DFT results

Crystal & Space group & Functional & Elongation of the Wulff shape & Equilibrium crystal shape (ECS) flatness & Weighted surface energy of the Wulff shape [J m⁻²] & E_f of a 5 nm nanoparticle [eV atom⁻¹] & Sphericity of the Wulff shape \\
\hline
La4MgTi3O12 & P-1 & r2SCAN meta-GGA & 1.03 & 1.01 & 1.265 & -3.419 & 0.93 \\
tetragonal Heusler FeRh2Sn & - & r2SCAN meta-GGA & 1 & 1.06 & 1.53 & -0.192 & 0.90 \\